Computed values

hydrolytic cleavage of the B–F bond of [B(OH)₃–F]⁻ by aqueous acid (H₃O⁺), 3 extra explicit H2O, [etchant] = 1 M, dissociative mechanism | DLPNO-CCSD(T)/CBS//B3LYP-D4 plus ωB97M-V/SMD solvation (remark: this method missed its lab check) | relative Gibbs energy of the pre-reactive complex (25 °C, separated reactants as zero): -15.1 kJ/mol | Gibbs energy of the first transition state relative to the separated reactants (B-F breaks and H transfer, 25 °C): 31.9 kJ/mol | G_INT − ΣG(isolated reactants) at 25 °C for the bond-broken intermediate with the vacated site unoccupied: -13.4 kJ/mol | Gibbs free energy ΔG at 25 °C of the second transition state, in which the B–O bond forms and hydrogen is transferred, referenced to infinitely separated reactants: 26.0 kJ/mol | Gibbs energy ΔG of the post-reactive complex relative to the reactants at infinite separation (25 °C): 11.9 kJ/mol
Cl-for-O substitution in amorphous In-Ga oxide with 1 In to every 1 Ga, site average, E_F at the conduction-band edge, referenced to ½Cl₂ and ½O₂ | HISS (remark: a learned potential made the glass; not checked against measurements; some of its traps are shallow in r2SCAN, and may ionise in a larger cell) | E_form, charge state -1: 3.55 eV